First-principles data

Q: What does HSE06 give for the H interstitial in HgCu2GeSeS3 (Cm, monoclinic)?
A: The ε(+/0) − Ev is 0.94 eV and the Ec − ε(+/0) is 0.00 eV.